monoclinic zirconia, Y_Zr-Al_Zr pair, charge -1, spin 1/2, about C1 symmetry, nucleus: O with 3 Zr at 2.11 to 2.17 Å and 1 O at 2.18 Å, 2.18 Å from the atom with the most spin; DD-PBE0 on HSE06 geometries (remark: this charge is never the stable one); Fermi contact hyperfine coupling a_iso of ¹⁷O -64.8 MHz; uniaxial hyperfine constant b of the oxygen-17 nucleus (A∥ = a + 2b) -67.3 MHz; ¹⁷O CQ -5.74 MHz; spin-up minus spin-down electron count in the atom's Voronoi cell 0.411 electrons
ordered Hf0.5Zr0.5O2 (Pc, no. 7), N_O-Al_Zr pair, polar orthorhombic phase, Hf and Zr in alternate (001) planes, charge +3, spin 1/2, on the O site with 1 Hf and 2 Zr at a mean 2.11 Å, about C1 symmetry, nucleus: O with 1 N at 1.32 Å, 1 Zr at 2.17 Å and 1 Hf at 2.51 Å, 1.32 Å from the atom with the most spin; HSE06; Fermi contact hyperfine coupling a_iso of ¹⁷O -23.3 MHz; uniaxial hyperfine constant b of the oxygen-17 nucleus (A∥ = a + 2b) -40.7 MHz; ¹⁷O CQ -11.6 MHz; EFG asymmetry (Vxx − Vyy)/Vzz 0.32; spin-up minus spin-down electron count in the atom's Voronoi cell 0.223 electrons; s contribution to the site's PAW-sphere spin magnetisation 0.004 electrons
θ-alumina (C2/m, no. 12), Vac_Al-Ga_Al pair, charge -2, spin 1/2, on the Al site with 4 O at a mean 1.77 Å and the Al site with 4 O at a mean 1.77 Å, about C1 symmetry, nucleus: O with 2 Al at 1.89 to 1.90 Å, with the most spin; r²SCAN on HSE06 geometries (remark: in a test radical the isotropic part was over 25% off the all-electron value); Fermi contact hyperfine coupling a_iso of ¹⁷O -102 MHz; uniaxial hyperfine constant b of the oxygen-17 nucleus (A∥ = a + 2b) -129 MHz
rutile tin dioxide (P42/mnm, no. 136), N_O-Al_Sn pair, charge -1, spin 1/2, about C2v symmetry, nucleus: O with 3 Sn at 2.04 to 2.09 Å, 2.74 Å from the atom with the most spin; HSE06; Fermi contact hyperfine coupling a_iso of ¹⁷O 7.20 MHz; uniaxial hyperfine constant b of the oxygen-17 nucleus (A∥ = a + 2b) -1.06 MHz; ¹⁷O CQ 6.24 MHz; EFG asymmetry (Vxx − Vyy)/Vzz 0.17; spin-up minus spin-down electron count in the atom's Voronoi cell -0.002 electrons; s contribution to the site's PAW-sphere spin magnetisation -0.001 electrons